{"formula": "L10 NiPd", "case": "double counting: fixed, kelvin: 600", "xc": "PBEsol+DMFT at 600 K with a fixed double counting, paramagnetic", "DMFT bandgap E_g in the PM phase [eV]": 0.0, "effective mass enhancement from dynamical mean-field theory": 2.20, "Sommerfeld coefficient γ per formula unit from DMFT [mJ/(mol K²)]": 30.4, "largest long-time local moment (z component, paramagnetic DMFT) [μ_B]": 0.50, "largest unscreened (instantaneous) local moment along one axis within DMFT [μ_B]": 1.07}
{"formula": "CuMgO2", "sg": "I41/amd", "xc": "DFT-r2SCAN", "bulk modulus B [GPa]": 155}
{"formula": "monoclinic LaCI", "sg": "C2/m, monoclinic", "xc": "r2SCAN+rVV10", "ρ [g/cm3]": 5.42, "atomization energy per atom [eV per atom]": 5.57, "Fermi-level density of states [per eV per atom]": 0.321}
{"formula": "monoclinic TiO2", "sg": "P21/c, monoclinic", "expt.": "TiO2 (phase not stated): cohesive energy 456 kcal/mol (total bonding energy per mole of formula units); TiO2 (rutile, P42/mnm): density 4.17 g/cm³ (given as specific gravity)", "xc": "DFT-r2SCAN", "ρ [g/cm3]": 4.30, "energy relative to competing phases [meV atom⁻¹]": 13, "atomization energy per atom [eV per atom]": 6.77}
{"formula": "orthorhombic Li7Fe4Co4As8", "sg": "Pmm2, orthorhombic", "xc": "DFT-r2SCAN", "formation energy from the elements [eV per atom]": -0.43}
{"formula": "triclinic ZnSnSiO5", "sg": "P-1, triclinic", "xc": "r2SCAN+rVV10", "V/N [A^3/atom]": 12.4}
{"formula": "Y2Fe3Ir", "sg": "P63/mmc", "xc": "DFT-r2SCAN", "theoretical band gap [eV]": 0.00}
{"formula": "trigonal Zr2TiC3", "sg": "P-3m1, trigonal", "xc": "DFT-r2SCAN", "bulk modulus B [GPa]": 237}